formula & space group & case & theory & remark & result \\
\hline
InGaSSe & R3m & -3% biaxial strain in the (0001) plane, other dimensions held & rev-vdW-DF2 & - & strain-induced change in total energy 16.54 meV atom⁻¹; average in-plane stress (σ_xx + σ_yy)/2 (tensile > 0) -3.489 GPa \\
orthorhombic Mo2RhIr intermetallic & #47 & - & GGA-PBEsol & - & volumetric mass density 14.02 g/cc; ⟨d_NN⟩ 2.722 Å; lattice parameter a 2.730 Å; unit cell dimension b 3.873 Å; unit-cell parameter c 5.456 Å; mean distance between the iridium site and the 12 closest atoms 2.730 Å \\
Y2SiMoO8 & I-4 & +1.2% biaxial strain in the (001) plane & HISS+SOC & - & calculated band gap 4.4 eV \\
SnCSi6 & P-42m & - & PET-OMAD-S (machine-learned potential) & without LO-TO splitting & highest optical phonon frequency at Γ 577 cm⁻¹ \\
trigonal Ga2In2PAs3 & #156 & - & LDA & - & calculated band gap 0.0 eV \\
orthorhombic Ni3PtAl4 intermetallic & #47 & on the lattice of Ru3PtAl4 & HSE06 & - & calculated band gap 0.0 eV \\
tetragonal Al4PAs3 & #121 & - & PET-OMAD-S (machine-learned potential) & - & Voigt–Reuss–Hill shear modulus 37.35 GPa; VRH Young's modulus 95.31 GPa; elastic modulus C11 103.9 GPa; elastic modulus C12 54.30 GPa; elastic modulus C13 54.45 GPa; elastic modulus C33 103.8 GPa \\
cubic Zn4OTe3 & #215 & +3% biaxial strain in the (001) plane & optB88-vdW & doubtful & density of states N(E) averaged over approximately E_F ± 0.2 eV 0.245 states/eV per atom \\